According to r2SCAN + SOC, CdGeN$_2$ in I-42d (remark: The undoped crystal's own electrons and holes change the coefficient by 10 μV/K or more up to 10¹⁸ per cm³ at 900 K, and the second set's often at heavier doping and lower temperature too. Those values hang on the gap, and on giving electrons and holes the same relaxation time. r2SCAN usually makes a gap too narrow. HSE06 gives these bands a gap of 2.03 eV) has an intrinsic σ/τ along the a axis at 900 K of 0.0068 ×10¹⁸ per Ω m s and a relaxation-time-normalized electrical conductivity of the undoped crystal parallel to the c axis at 900 K of 0.0074 ×10¹⁸ per Ω m s.
At the HSE06 + SOC level, holes in stibnite Sb2S3 in Pnma shows a Seebeck coefficient at 900 K and a carrier concentration of 1e+18 cm⁻³ of 721 μV/K, a Seebeck coefficient at 900 K and a carrier concentration of 1e+19 cm⁻³ of 523 μV/K, a Seebeck coefficient at 900 K and a carrier concentration of 1e+20 cm⁻³ of 331 μV/K and a Seebeck coefficient at 900 K and a carrier concentration of 1e+21 cm⁻³ of 163 μV/K.
At the r2SCAN+rVV10 level, SiSe in Cmc2$_1$ shows an upper bound to the double-well depth of the polar distortion of 1.4 meV per atom and an energy of the nonpolar reference structure relative to the polar phase of 1.4 meV per atom.
At the DFT (r2SCAN) level, pyrochlore Tm$_2$Sn$_2$O$_7$ shows a 1D u$_{rms}$(Tm) at 298 K of 0.075 angstrom, a 1D u$_{rms}$(Sn) at 298 K of 0.052 angstrom and a 1D u$_{rms}$(O) at 298 K of 0.076 angstrom.
At the DFT (r2SCAN) level, the S 2p core level of Cu2ZnSiS4 in Pmn21 (reference: 2H-TaS2, in space group 194) shows a core-level binding energy referenced to the VBM of 162.49 eV, a XPS chemical shift of 1.68 eV, an initial-state contribution to the binding energy shift of 0.95 eV and a BE shift due to core-hole screening of 0.74 eV.
At the HSE06 + SOC level, valence-band holes in Sr(H$_2$PO$_2$)$_2$ in C2/c shows a Seebeck coefficient at 600 K and a carrier concentration of 1e+18 cm⁻³ of 780 μV/K, a Seebeck coefficient at 600 K and a carrier concentration of 1e+19 cm⁻³ of 581 μV/K, a Seebeck coefficient at 600 K and a carrier concentration of 1e+20 cm⁻³ of 384 μV/K and a Seebeck coefficient at 600 K and a carrier concentration of 1e+21 cm⁻³ of 192 μV/K.
According to DFT (r2SCAN), Mg4Ir7As6 in Im-3m has a 1D u$_{rms}$(Mg) at 298 K of 0.101 angstrom, a 1D u$_{rms}$(Ir) at 298 K of 0.075 angstrom and a 1D u$_{rms}$(As) at 298 K of 0.065 angstrom.
According to DFT (r2SCAN), Zn$_3$TeO$_6$ in R3 has a stiffness matrix element C$_{11}$ of 290 GPa, a stiffness matrix element C$_{12}$ of 160 GPa, a stiffness matrix element C$_{13}$ of 103 GPa, a stiffness matrix element C$_{33}$ of 242 GPa, a stiffness matrix element C$_{44}$ of 38.8 GPa and a stiffness matrix element C$_{14}$ of 17.4 GPa.
At the r2SCAN + SOC level, electrons as charge carriers in K$_2$WO$_4$ in C2/m shows a Seebeck coefficient at 600 K and a carrier concentration of 1e+18 cm⁻³ of -534 μV/K, a Seebeck coefficient at 600 K and a carrier concentration of 1e+19 cm⁻³ of -339 μV/K, a Seebeck coefficient at 600 K and a carrier concentration of 1e+20 cm⁻³ of -165 μV/K and a Seebeck coefficient at 600 K and a carrier concentration of 1e+21 cm⁻³ of -66 μV/K.
According to r2SCAN + SOC, ZrS$_2$ in R-3m (remark: The undoped crystal's own electrons and holes change the coefficient by 10 μV/K or more up to 10¹⁸ per cm³ at 900 K, and the second set's often at heavier doping and lower temperature too. Those values hang on the gap, and on giving electrons and holes the same relaxation time. r2SCAN usually makes a gap too narrow. HSE06 gives these bands a gap of 1.58 eV) has a ratio of electrical conductivity to relaxation time at 600 K without doping of 0.00037 ×10¹⁸ per Ω m s and a ratio of electrical conductivity to relaxation time at 900 K without doping of 0.022 ×10¹⁸ per Ω m s.
According to r2SCAN+U, Ca$_3$Mn$_2$O$_7$ in Cmc2$_1$ (for T = 600 K) has a cutoff frequency for 50% of the phonon heat transport of 77 cm-1 and a cutoff frequency for 90% of the phonon heat transport of 365 cm-1.
According to r2SCAN + SOC, electrons as charge carriers in MgHfO$_3$ in R3c has a Seebeck coefficient at room temperature and a carrier concentration of 1e+18 cm⁻³ of -757 μV/K, a Seebeck coefficient at room temperature and a carrier concentration of 1e+19 cm⁻³ of -559 μV/K, a Seebeck coefficient at room temperature and a carrier concentration of 1e+20 cm⁻³ of -363 μV/K and a Seebeck coefficient at room temperature and a carrier concentration of 1e+21 cm⁻³ of -178 μV/K.
At the DFT (r2SCAN) level, chalcopyrite ZnSnP$_2$ shows a c$_V$(298 K) of 0.362 J/(g K).
According to DFT (r2SCAN), PrRhGe3 in I4mm has a SC gap with 4f magnetism ignored of 0.063 meV, a London magnetic penetration depth with 4f moments neglected of 57 nm, a coherence length ξ neglecting 4f moments of 1500 nm, an electronic specific heat coefficient γ including electron-phonon enhancement of 5.3 mJ/(K² mol of formula units), a Fermi-level density of states g(E$_F$) summed over spin of 0.32 per eV per atom and an ω$_p$ of 4.1 eV.
According to DFT (r2SCAN), Ba$_2$ScAlO$_5$ in Cm has a NLO coefficient d$_{powder}$ of 1.43 pm/V, a max. d$_{SHG}$ (all polarizations parallel) of 2.27 pm/V and a Miller δ of 0.071 pm/V.
At the r2SCAN+rVV10 level, Ba$_3$YMnS$_6$ in R-3c shows a formation enthalpy of -2.15 eV/atom.